Calculated properties

[transition-state theory on r2SCAN+rVV10 (no better than guessing on published processes)] TiN(100) (bare) vs. a-Si₃N₄ (NH₂: 4.3 nm⁻², NH: 4.3 nm⁻²), initial uptake of bis(cyclopentadienyl)ruthenium after the inhibitor acetic acid (100 Pa; a full layer wherever it stays), gas-phase precursor at a pressure of 10 Pa (remark: this method missed its lab check on sticking probabilities; first steps on ideal surfaces, not a film's selectivity; one patch of a glass that a learned potential made; the limits are for a further step that takes 1 s or no time; the slab has a lower form; this approach missed its lab check on selectivity; uptake on TiN(100) may be too low): lower limit of log10 of the uptake rate on TiN(100) over that on Si₃N₄ at 150 °C = -10.0, lower limit of log10 of the uptake rate on TiN(100) over that on Si₃N₄ at 250 °C = -8.1, lower limit of log10 of the uptake rate on TiN(100) over that on Si₃N₄ at 350 °C = -6.6, log10 of the TiN(100)/Si₃N₄ uptake rate ratio, upper limit, at 150 °C = -5.0, log10 of the TiN(100)/Si₃N₄ uptake rate ratio, upper limit, at 250 °C = -3.8, log10 of the TiN(100)/Si₃N₄ uptake rate ratio, upper limit, at 350 °C = -3.1